Simulation summary

Calculations on a H_i center in aluminium (Fm-3m, No. 225) with r2SCAN yield a ΔV_rel, 216-site supercell of 4.5 Å³ and a minimum interatomic distance between the defect atom and Al of 1.85 Å.
With r2SCAN molecular dynamics, we obtain for the recoil ejection of GeH from the surface of hydrogen-terminated Si0.5Ge0.5 (100) in the 2×1 reconstruction with singly capped dimer atoms (kick along the outward normal to the group GeH as a whole, which has 1 Ge-Ge and 2 Ge-Si bonds to the surface and whose Ge lies 1.46 Å below the highest atom, 1.22 nm² cell at 0 K, one trajectory after a recoil of 9.53 eV) a potential energy change at 10.32 fs of 0.83 eV, a potential energy change at 21.69 fs of 2.57 eV, a potential energy change at 35.46 fs of 4.43 eV, a potential energy change at 50.18 fs of 4.68 eV, a potential energy change at 68.05 fs of 5.55 eV and a potential energy change at 88.24 fs of 5.91 eV.
Calculations on the gas-phase dissociative ionization e⁻ + AlMe3(NH3) → AlMe3⁺ + NH3 + 2 e⁻ with r2SCAN-D4//ωB97X-D3(BJ) (remark: not checked against measurements) yield a reaction threshold energy from thermochemistry at 0 K of 9.66 eV.
With r2SCAN ΔSCF on r2SCAN+rVV10 geometries, we obtain for an S atom (in C2H5S; bonded to C, and to 2 Si of the surface) of reacted EtSH (split into C2H5S (on Si) and H (on Si)) on NiSi(010) (clean surface, Pnma indexing, b = shortest axis) (coverage 0.89 per nm²) (remark: not checked against measurements; the thin slab distorts; the surface is metastable, as it has a lower form; other products may be lower) a core-level S 2p3/2 binding-energy shift (relative to S bonded to H and C in gaseous EtSH, after adding the adsorbate-free surface's work function) of -1.66 eV, an initial-state part of the S 2p3/2 shift (relative to S bonded to H and C in gaseous EtSH, after adding the adsorbate-free surface's work function) of 1.86 eV and a final-state (screening) part of the S 2p3/2 shift (relative to S bonded to H and C in gaseous EtSH, after adding the adsorbate-free surface's work function) of -3.52 eV.
With harmonic transition-state theory on r2SCAN+rVV10//rev-vdW-DF2, we obtain for the splitting of surface-bound SiN into adsorbed nitrogen and silicon atoms on Si-terminated tetragonal WSi2(112) (remark: the same calculation in rev-vdW-DF2 missed its lab check on barriers; the saddle has no imaginary mode on a rigid slab) a log10 of the reverse rate constant in s⁻¹ at 300 °C, per site at unit coverages of 8.0.
With harmonic transition-state theory on RPBE//rev-vdW-DF2, we obtain for the reaction Ru(tmm)(CO)3* + O* → Ru(CH2C(CH)CH2)(CO)3* + OH* on Ru(0001) precovered with 5.0 O per nm² (1.59 nm² cell, tmm: trimethylenemethane) (remark: may be too fast, as any rise to the separated fragments isn't counted) a log10 of the forward rate constant in site⁻¹ s⁻¹ at 200 °C and unit coverages of -2.2, a log10 of the forward rate constant in site⁻¹ s⁻¹ at 300 °C and unit coverages of 0.4 and a log10 of the forward rate constant in site⁻¹ s⁻¹ at 400 °C and unit coverages of 2.2.
Calculations on Mo((CH3)3CNH)((CH3)3CN)(NH2) adsorbed on Mo/N-terminated β-Mo2N(001) with rev-vdW-DF2 (remark: this method missed its lab check; the program warned about an electronic state) yield a ΔE_form (ref. Mo(s), CH4(g), NH3(g), H2(g)) of 2.18 eV.
Calculations on a polycrystalline CsCl-type RuAl interconnect with a 1 nm non-conducting liner (trench twice as deep as wide, 295 K, diffuse walls, grains as long as the conductor is wide) with r2SCAN + a Boltzmann-Landauer line model (remark: not checked against measurements; some of the line model's inputs missed their lab checks; the comparison may favor copper; the grain boundaries' resistance may not be converged; a grain boundary is taken without spin, though a magnetic state lies lower; another form of a grain boundary would change it) yield a resistance relative to a 2 nm-lined Cu line at a trench width of 10 nm of 1.84, a resistance relative to a 2 nm-lined Cu line at a trench width of 20 nm of 2.63 and a resistance relative to a 2 nm-lined Cu line at a trench width of 50 nm of 3.29.
Calculations on a surface O atom (bonded to 2 Al, and to Si of the adsorbate; 0.1 Å above the adsorbate-free surface's top heavy atom) beside reacted SiH4 (split into SiH3 (on O) and H (on Al)) on pristine am-Al2O3 surface (coverage 0.90 per nm²) with PBEsol ΔSCF on r2SCAN+rVV10 geometries (remark: its lab check passed, but had no case like this; one small patch, and a learned potential made the glass; other products may be lower) yield an O 1s BE (vs. E_vac of the adsorbate-free surface, one-point calibration to experiment) of 537.99 eV and a ΔBE(O 1s) vs. the substrate peak of 1.10 eV.
With PBEsol, we obtain for random substitution of tantalum by aluminum in tantalum(III) nitride (P-6m2, No. 187) (2.9 per 100 lattice sites, or 6% of the Ta sites) a typical dNN(Al–Al) of 4.63 Å, a typical interatomic distance from aluminum to the closest tantalum atom of 2.84 Å, a typical interatomic distance from aluminum to the closest nitrogen atom of 2.20 Å, a typical dNN(Ta–Ta) of 2.86 Å, a typical interatomic distance from tantalum to the closest nitrogen atom of 2.20 Å and a typical dNN(N–N) of 2.85 Å.
Calculations on aqueous-phase scission of the germanium–oxygen bond in Ge(OH)2F-OGe(OH)3 (a molecular model for GeO2) by the OH⁻ ion (3 further explicit waters, etchant at 1 mol/L, associative path) with PBE0-D3(BJ)/SMD//B3LYP-D4 (remark: this method missed its lab check; the change with temperature is unreliable) yield a log₁₀(k_TST/s⁻¹) per bond (80 °C, [etchant] = 1 M) of 5.3.
Calculations on the gas-phase reaction Sc(Me-amd)Cp2 → Sc(CH3NC(CH2)NCH3)Cp + CpH (Me-amd: N,N'-dimethylacetamidinate) with CCSD(T)//PBE0-D3(BJ) (remark: the same calculation in ωB97M-V missed its lab check on main-group barriers; the saddle lies below the separated products) yield an activation enthalpy ΔH‡ at 298 K, one step of 230.5 kJ/mol.
With a collision-limit estimate on PBE0-D3(BJ), we obtain for the gas-phase reaction Ni(CO)3(thf) → Ni(CO)3 + THF (thf: tetrahydrofuran) (remark: not checked against measurements; at the collision or kT/h limit) a log10 k∞ (s⁻¹), upper bound, 200 °C of 13.0, a log10 k∞ (s⁻¹), upper bound, 300 °C of 13.1 and a log10 k∞ (s⁻¹), upper bound, 400 °C of 13.1.
With B2GP-PLYP-D3(BJ)//ωB97X-D3(BJ), we obtain for the CuCl + Cl⁻ channel of DEA to gaseous CuCl2 (remark: not checked against measurements; the double hybrid and the other functionals disagree) a reaction threshold energy from thermochemistry at 0 K of -1.67 eV.
With r2SCAN, we obtain for Sn on Hf's site next to interstitial N in monoclinic HfO2 (P21/c) (charge -1, at a 3-fold site of O, C1 symmetry, atom: the defect's N, with 1 O, 1 Sn and 2 Hf as neighbours) an on-site IFC along the stiffest principal axis (rest of the lattice fixed) of 35.1 eV/Å², an on-site force constant along the intermediate principal axis (all other atoms fixed) of 19.0 eV/Å² and an on-site IFC (softest axis, other atoms fixed) of 12.7 eV/Å².
Calculations on one He atom in organosilicate glass (SiCOH) with CH2 as a quarter of its bridges (modelled as Si32C16O48H32) (at one cell's bottleneck, in a ring of 8 Si, 2 C and 6 O atoms, centred 2.17 Å from the nearest atom of the undisturbed glass, closest contact He to H 2.20 Å) with PBE0-D3(BJ) on r2SCAN+rVV10 geometries (remark: not checked against measurements; the glass is a bond-switching model) yield a gas permeation barrier, taken as the maximum insertion energy along the easiest path through the glass with respect to the free gas of 0.20 eV and a migration energy Em (deepest site to the peak of the lowest-barrier path across the glass) of 0.24 eV.
Calculations on yttrium- and scandium-doped Pca2_1 ZrO2 with the two dopants on 6.25% and 6.25% of the cation sites respectively and 3.12% of the O sites vacant for charge compensation (stress-free, one quasi-random Zr28Y2Sc2O62 cell) with r2SCAN+rVV10 (remark: a more distorted form of the stress-free polar phase is lower) yield a mean static dielectric constant at fixed strain of 26.6, a static k value along the long a-axis at fixed strain of 21.3, a static dielectric constant along b at fixed strain of 25.6 and a static dielectric constant along the polar c axis at fixed strain of 32.9.
Calculations on the reaction Si(CH3)2(N(C(CH3)(NCH(CH3)2))(CH(CH3)2))* → Si(CH3)(N(C(CH3)(NCH(CH3)2))(CH(CH3)2))* + CH3* on Cu(111) with r2SCAN+rVV10//rev-vdW-DF2 (remark: the same calculation in rev-vdW-DF2 missed its lab check; a lower path, on which other bonds change too, may exist; the barrier may be too low, as DFT didn't follow the whole path) yield a reaction barrier measured from the adsorbed reactant of 1.46 eV.
Calculations on an O atom (neighbours Zn at 1.92 Å (which has 4 O), In at 2.23 Å (6 O), In at 2.24 Å (5 O), In at 2.38 Å (6 O)) in amorphous In-Zn mixed oxide with a molar In-to-Zn ratio of 1:3 (defect-free, quenched sample 2, 1 eV broadening, energy scale calibrated to ZnO's measured peak) with r2SCAN with a full core hole (remark: not checked against measurements; a learned potential made the glass) yield a peak absorption cross section at the oxygen K edge (1st peak out of 2) of 1.09 Mb and a maximum cross-section σ_max of O K-edge absorption peak 2 of 2 of 0.81 Mb.
Calculations on gaseous Cr(CO)4⁺ (sextet, cation of: tetracarbonylchromium) with B2GP-PLYP-D3(BJ)//ωB97X-D3(BJ) (remark: a ground state's spin is unsure) yield a relative electronic energy of the quartet state (sextet = 0) of 0.16 eV.
With scalar-relativistic PBE0, we obtain for a two-atom system of uncharged H and I in free space (lowest electronic state found, head-on collision, by centre-of-mass energy) (remark: not checked against measurements) a classical turning point at 1000 eV of 0.2083 Å and a classical turning point at 3000 eV of 0.1112 Å.
Experimentally, Si (Fd-3m) has a defect level below the conduction band of 0.22 eV (for Ta, acceptor). With HSE06, we obtain for a Ta_Si center in diamond cubic elemental silicon (net spin 1 μB at charge 0 and 2 μB at charge -1) an acceptor level (0/-1) above Ev of 0.79 eV and an acceptor level (0/-1) below Ec of 0.35 eV.
Calculations on gaseous BBr3(SMe2) (name: tribromo(dimethyl sulfide)boron) with PBE0-D3(BJ)//ωB97X-D3(BJ) (remark: not checked against measurements; DFT may falsely share the charge between the ion's pieces) yield an adiabatic ionization energy (cation is a weakly bound complex of fragments) of 8.80 eV.
With harmonic transition-state theory on rev-vdW-DF2, we obtain for the reaction IrF5* → IrF4* + F* on Al/Ir-terminated IrAl(110) (remark: this method missed its lab check on barriers) a log10 of the forward rate constant in s⁻¹ at 200 °C of 9.8, a log10 of the forward rate constant in s⁻¹ at 300 °C of 10.4, a log10 of the forward rate constant in s⁻¹ at 400 °C of 10.8 and a log10 of the reverse rate constant in s⁻¹ at 300 °C, per site at unit coverages of -0.3.